Calculated properties

| crystal | case | functional | remark | result |
|---|---|---|---|---|
| isolated slab with 2 metal-atom layers built from bulk ferroelectric Pca21 HfO2 in the (001) orientation | polar axis: c, adsorbed H2O: 2 per face, cell area: 26 Å² | r²SCAN+rVV10 | not checked against measurements; includes the effect of the field from its faces' net charge; it may have no barrier to the lower form; only metastable | excess energy per surface area (mean of both faces, relative to the crystal and free H2O at 0 K) -0.052 J/m²; energy relative to the bulk monoclinic (P21/c) phase and free H2O at 0 K 1.9 meV per cation; energy above the lowest structure found for this film 110 meV per cation |
| vacuum-separated ZrO2 (001) slab containing 6 cation planes and constructed from the tetragonal structure (space group P42/nmc) | indexed with a = 3.6 Å, b = 3.6 Å, c = 5.2 Å, coverage of 1 NH3 per 26 Å² on each surface | r²SCAN on r²SCAN+rVV10 geometries | not checked against measurements; the film left that phase as it relaxed, and what it became depends on the search | excess energy per surface area (mean of both faces, relative to the crystal and free NH3 at 0 K) 0.587 J/m²; energy relative to the bulk monoclinic (P21/c) phase and free NH3 at 0 K 237.6 meV per cation |
| a free-standing (011) film of 8 cation layers cut from polar orthorhombic (Pca21) Hf0.5Zr0.5O2 | polar axis c, Hf and Zr in alternate planes, with 3 HCl taken up on each face per 37 Å² cell | one-shot HSE06 on r²SCAN+rVV10 orbitals and geometries | not checked against measurements; includes the effect of the field from its faces' net charge; it may have no barrier to the lower form; only metastable | excess energy per surface area (mean of both faces, relative to the crystal and free HCl at 0 K) -0.009 J/m²; energy relative to the bulk monoclinic (P21/c) phase and free HCl at 0 K 63.4 meV per cation |
| a free-standing (0001) film of 6 cation layers cut from wurtzite (P63mc) ZnO | 2×2 cell, with 4 × (NH2⁻ added on the positive face and H⁺ added on the negative face) per 36 Å² cell | LDA on r²SCAN+rVV10 geometries | not checked against measurements; includes the effect of the field from its faces' net charge | excess energy per surface area (mean of both faces, relative to the crystal and free NH3 at 0 K) 0.744 J/m²; energy relative to the bulk wurtzite (P63mc) phase and free NH3 at 0 K 140.0 meV per cation |